First-principles data

We ran HSE06 on HfCo5 [F-43m] (remark: doubtful: the run may have ended in a false, metastable or unconverged electronic or spin state) and found that its spin polarisation near the Fermi level is -46.83 % and its largest spin moment on one atom is 1.998 μB.
We ran r2SCAN on Fe$_{10}$CoPd [C2/m] and found that its spin polarisation near the Fermi level is -52.03 %, its shear modulus (Hill average) is 73.88 GPa, its Young's modulus (Hill average) is 194.1 GPa, its largest spin moment on one atom is 3.019 μB, its energy of mixing from Fe5Co and Fe5Pd in the Cmmm structure is 3.316 meV/atom and its Poisson's ratio (Hill average) is 0.313.
When a neutral H$_{\mathrm{i}}$ center in V$_{3}$Co$_{13}$ [Amm2] (32-atom cell) is calculated with PBEsol (remark: doubtful: the average over energy may be far from the value at the Fermi level itself, and can even change the other way), the spin polarisation near the Fermi level is -22.76 %.
When a N$_{\mathrm{Ni}}$ center (site 1 of 2) in SrNi$_{4}$O$_{8}$ [R$\bar{3}$m] (6.25% N) is calculated with PBEsol, the spin polarisation near the Fermi level is 27.81 % and the net spin moment of the cell is 6.896 μB.